Simulation summary

When a neutral Ag vacancy in YPtAg2 in I4/mmm (36-atom cell, from the pure elements) is calculated with PBEsol, the defect formation enthalpy ΔHf is 0.94 eV.
When a neutral Sc-on-Ga antisite defect in Sc2Ga2GeO8 in C2/m, no. 12 (pure-element reservoirs, 26-atom supercell) is calculated with HSE06 (remark: doubtful: it includes the strain energy of another functional's geometry), the defect formation enthalpy ΔHf is -4.27 eV.
When a neutral Ag vacancy in L11 PdAg (32-atom host supercell, Pd-rich regime) is calculated with r2SCAN, the defect formation enthalpy ΔHf is 1.03 eV.
We ran PBEsol on a neutral native In interstitial in ordered InP0.75As0.125Sb0.125 in Pm, no. 6 (pure-element reservoirs, 32-atom supercell) (remark: doubtful) and found that its defect formation enthalpy ΔHf is 2.64 eV.
We ran HSE06 on a neutral Rh vacancy (site 2 of 3) in Sr3Rh8B6 (strontium rhodium boride) in Fmmm, no. 69 (pure-element reservoirs, 34-atom supercell) (remark: doubtful: it includes the strain energy of another functional's geometry) and found that its defect formation enthalpy ΔHf is 3.15 eV.
We ran r2SCAN on a neutral Se vacancy in ordered PbS0.5Se0.25Te0.25 in P-1, no. 2 (pure-element reservoirs, 32-atom supercell) and found that its defect formation enthalpy ΔHf is 2.54 eV.
We ran PBEsol on a neutral O vacancy (site 7 of 7) in ThTa2O7 in P-1 (40-atom cell, from the pure elements) (remark: doubtful: it relaxed to a cell whose proportions differ from the given one's by over 8%) and found that its defect formation enthalpy ΔHf is 5.36 eV.
We ran PBEsol on a neutral In-on-Sb antisite defect in Au4InSb (gold indium antimonide) in P2/c, no. 13 (pure-element reservoirs, 24-atom supercell) and found that its defect formation enthalpy ΔHf is -0.46 eV.
When a neutral In-on-Pd antisite defect in Sc-Pd-Cu-In compound Sc4Pd2CuIn in R-3m, no. 166 (pure-element reservoirs, 32-atom supercell) is calculated with TM (remark: doubtful: it includes the strain energy of another functional's geometry), the defect formation enthalpy ΔHf is 0.69 eV.
When a neutral In vacancy (site 3 of 4) in In2Ga2PAs3 in Pm (32-atom cell, from the pure elements) is calculated with PBEsol (remark: doubtful), the defect formation enthalpy ΔHf is 3.07 eV.
We ran PBEsol on a neutral P vacancy in Fr2AsP2 in Fmmm, no. 69 (pure-element reservoirs, 30-atom supercell) and found that its defect formation enthalpy ΔHf is 1.60 eV.
We ran SCAN on a neutral Sn-on-Pt antisite defect in ordered SnPtS3.5Te0.5 in Cm, no. 8 (pure-element reservoirs, 24-atom supercell) (remark: doubtful: it includes the strain energy of another functional's geometry) and found that its defect formation enthalpy ΔHf is 0.44 eV.
We ran HSE06 on a neutral Al vacancy (next to 2 Al, 4 B and 8 Ru) in Ru4Al3B2 (ruthenium aluminum boride) in P4/mmm, no. 123 (pure-element reservoirs, 36-atom supercell) (remark: doubtful: it includes the strain energy of another functional's geometry) and found that its defect formation enthalpy ΔHf is 3.13 eV.
We ran LAK on a neutral native O interstitial in FrLiWO4 (francium lithium tungsten oxide) in I-4, no. 82 (pure-element reservoirs, 28-atom supercell) (remark: doubtful: it includes the strain energy of another functional's geometry) and found that its defect formation enthalpy ΔHf is 2.28 eV.
When a neutral Zn vacancy in Cd3ZnSeTe3 in Pm (32-atom cell, from the pure elements) is calculated with r2SCAN (remark: doubtful: it includes the strain energy of another functional's geometry), the defect formation enthalpy ΔHf is 2.87 eV.
When a neutral native Ca interstitial in hexagonal perovskite Ba3CaRu2O9 (pure-element reservoirs, 30-atom supercell) is calculated with r2SCAN+D3(BJ)-ATM (remark: not the ground state), the defect formation enthalpy ΔHf is -0.52 eV.